Calculated properties

| Crystal | Case | Theory | Remark | Initial-state In 1s binding-energy shift (relative to its element's mean in the defect-free film) [eV] | Initial-state In 1s binding-energy shift (relative to the same atom without the defect) [eV] |
|---|---|---|---|---|---|
| amorphous InGaZnO4 of low density (5.24 g/cm³) | In atom (bonded to 5 O; 3.32 Å from the defect) at an O vacancy (charge 0; the missing O was bonded to 2 Ga and 1 Zn; nearest metals Ga at 1.4 Å, Ga at 1.6 Å, Zn at 2.2 Å, Ga at 3.3 Å and In at 3.3 Å) | r²SCAN | not checked against measurements; a learned potential made the glass; with the core hole its sign may differ | -0.04 | 0.08 |